- K2Mn3Br8 (R-3m): r2SCAN+U+rVV10 formation energy -1.5 eV per atom
- Cr3NPt (P-4m2): r2SCAN cell volume per atom 12 A^3/atom